HSE06 predicts that In substituting for C (In_C) (site 3 of 3) in disilver carbonate (space group No. 174) (sublattice concentration 1/6) (remark: doubtful: it relaxed to a cell whose proportions differ from the given one's by over 8%) has a calculated largest spacing between adjacent energy levels near the Fermi level of 1.260 eV, a calculated occupied-unoccupied gap of 0.069 eV, a total magnetic moment per cell of 1 μB and a highest spin moment of any atom of 0.070 μB. In the lab, undoped Ag2CO3 (monoclinic, P21/m) shows a band gap of 2.5 eV. HSE06 predicts that In substituting for Pb (site 1 of 2) in Pb3SnO6 (space group R-3) (8.33% In) (remark: doubtful) has a total magnetic moment per cell of 1 μB. LDA gives the CuMnBiSe3(100) surface (space group No. 11) (15.1 Å slab) (remark: not the ground state) a highest spin moment of any atom of 4.061 μB. PET-OMAD-S (machine-learned potential) gives silver thioaluminate (space group No. 156) a single-crystal elastic constant C44 of 14.83 GPa, a polycrystalline Poisson's ratio ν (Hill average) of 0.363, a longitudinal sound speed in the polycrystalline material of 5.091 km/s, a polycrystalline shear wave velocity of 2.361 km/s and a Debye characteristic temperature from elastic data of 302.8 K.